Computed values

- tetragonal Mn2B in I4/mcm, (103) facet: r²SCAN surface energy σ 2.75 J/m^2
- ordered Sc0.25In0.75N in Cm, (010) facet: r²SCAN surface energy σ 1.56 J/m^2
- Ni3RuSi2 in Pmc21, (130) facet, spin-unpolarized: r²SCAN surface energy σ 2.32 J/m^2
- ordered ScSe0.8S0.2 in I4/m, (310) facet: r²SCAN surface energy σ 0.53 J/m^2
- AgCuAl2S4 in I-42m, (103) facet: r²SCAN (remark: may be polar) surface energy σ 0.62 J/m^2
- beta-Ta2N, (0001) facet: r²SCAN surface energy σ 2.82 J/m^2
- Nb2PtTe6 in C2/m, (20-1) facet: r2SCAN+rVV10 surface energy σ 0.20 J/m^2
- Ba2Bi3 in Immm, (110) facet: r2SCAN+rVV10 surface energy σ 0.49 J/m^2
- SrMo2O4(AsO4)2 in P21/c, (102) facet: r²SCAN surface energy σ 0.51 J/m^2
- CaBiTaO5 in P21, (21-1) facet: r²SCAN surface energy σ 0.82 J/m^2
- V2AlB6 in P6/mmm, (30-32) facet: r²SCAN surface energy σ 2.17 J/m^2
- CuInAl4S8 in F-43m, (100) facet: r²SCAN surface energy σ 0.37 J/m^2
- HgCd2S3 in Cc, (33-1) facet: r²SCAN surface energy σ 0.39 J/m^2
- Ba4Si23 in Pm-3n, (111) facet: r²SCAN surface energy σ 0.53 J/m^2
- MgBeSn2P4 in I-4, (121) facet: r2SCAN+rVV10 surface energy σ 1.00 J/m^2
- GeAs2S6 in R3, (10-17) surface: r2SCAN+rVV10 (remark: may be polar) surface energy σ 0.25 J/m^2
- SrAg6Sn2 in P4/mmm, (113) facet: r²SCAN surface energy σ 0.76 J/m^2
- LaInO in P4/nmm, (001) facet: r²SCAN surface energy σ 0.91 J/m^2
- Ag4TeS5 in I4/m, (301) surface: r2SCAN+rVV10 surface energy σ 0.62 J/m^2
- MgGaF5 in C2/c, (11-2) facet: r²SCAN surface energy σ 0.48 J/m^2
- MnCu4In in P63mc, (21-30) facet: r²SCAN surface energy σ 1.50 J/m^2
- CsCuSe2 in P21/c, (100) facet: r²SCAN surface energy σ 0.11 J/m^2
- t-HfO2, (001) facet: r²SCAN surface energy σ 1.42 J/m^2
- MnFe4 in Fmmm, (010) facet: r²SCAN surface energy σ 2.06 J/m^2
- Zr3CdO in Pm-3m, (110) facet: r²SCAN surface energy σ 1.70 J/m^2
- In7Te10 in R32, (10-10) facet: r2SCAN+rVV10 (remark: perhaps lowered by a distortion) surface energy σ 0.36 J/m^2
- Ca6HfS8 in Fm-3m, (210) facet: r²SCAN surface energy σ 0.80 J/m^2
- Zr3Al3C in Fd-3m, (111) facet: r²SCAN surface energy σ 1.63 J/m^2
- BaSiP2 in I-42d, (101) facet: r²SCAN surface energy σ 0.74 J/m^2
- Ti6Al2C in Fm-3m, (111) facet: r²SCAN surface energy σ 1.88 J/m^2
- ordered Hg0.5Cd0.5Te in R3m, (10-14) facet: r²SCAN surface energy σ 0.24 J/m^2
- ordered HgSn0.5Ge0.5As2 in I-4, (100) facet: r2SCAN+rVV10 surface energy σ 0.64 J/m^2